Calculated properties

Crystal; Case; Method; Remark; ΔE vs. 0.5 BaTiO₃ (perovskite) + 0.5 CaTiO₃ (perovskite) [meV per formula unit]
BaTiO₃/CaTiO₃ superlattice (perovskite structure, (110) orientation); 1:1 cation layers per repeat, no external stress; r²SCAN+rVV10; "not checked against measurements; functionals give different forms of the perovskite cell"; 185.9